First-principles data

Crystal	Symmetry	Case	lab value	Theory	Remark	Top optical phonon [cm-1]
Si-I	-	-	highest zone-centre phonon = 519.5 cm⁻¹ (diamond, Raman)	SevenNet-0 (machine-learned potential)	without LO-TO splitting	417
monoclinic MgPb4Se3Te2	#8	-	-	GFN1-xTB (tight binding)	without LO-TO splitting	215
Mo2Te3S	-	sheet, +1.2% biaxial strain in its plane	-	DFT-LDA	without LO-TO splitting	380
In2AlN2As	P3m1	-	-	r2SCAN meta-GGA	without LO-TO splitting	629
orthorhombic MnPtNi6	#25	-	-	MACE-MPA-0 (machine-learned potential)	without LO-TO splitting	261
rutile TiO2	#136	+1.5% (001) biaxial strain, out-of-plane dimension fixed	unstrained TiO2 (rutile, P42/mnm): highest zone-centre phonon = 826 cm⁻¹ (single crystal, B2g mode)	DFT (PBEsol)	without LO-TO splitting	759
tetragonal Ge2Si	#119	(110) biaxial strain, ε = -1%	-	r2SCAN meta-GGA	without LO-TO splitting	413
rhombohedral LiCrC2O6	#155	-	-	PET-OMat-S (machine-learned potential)	without LO-TO splitting	1410